r2SCAN gives PtPd2Ca4 (#166) an average imaginary part of the interband relative permittivity (800–2500 nm) of 35. HSE06 predicts that CuSrO2I (#63) has a calculated VBM–CBM gap of 1.0 eV. r2SCAN predicts that TaNb4In (C2/m) has a mean Ta Bader volume of 19.1 Å3, a mean Nb Bader volume of 17.9 Å3 and a mean In Bader volume of 21.3 Å3. r²SCAN+rVV10 predicts that ScAgTe2 (#113) has an effective mass of conduction electrons within the a–b plane of 2.3 m_0 and an electron effective mass m_e* along the c direction of 0.49 m_0.